First-principles data

The band of the torsion of OH bonded to Si (one mode per cell) at the reacting site after the step O-SiMe3* + ZrCl4 → O-ZrCl3* + SiMe3Cl (earlier: SiMe3(NMe2) binds at O-H and loses NMe2 as HNMe2) on Q³ α-cristobalite SiO2(101) surface (4.9 SiOH nm⁻²) (1.6 nm² surface cell) was studied in rev-vdW-DF2 (remark: not checked against measurements; the product may have lower forms), where its IR band intensity per simulation cell (electric field along the surface normal) equals 2.8 km/mol.

Within r²SCAN+rVV10, the band of the rock of NH2 bonded to Si (the lower in wavenumber of 2 such; 2 modes per cell) at the reacting site after the step N-H* + MoF6 → N-MoF5* + HF on β-Si3N4(0001) (NH2: 6.0 nm⁻², NH: 6.0 nm⁻²) (1.5 nm² surface cell) (remark: not checked against measurements; other bonds also changed, which the equation doesn't show; the product may have lower forms) is found to have an IR band intensity per simulation cell (electric field along the surface normal) of 1.3 km/mol.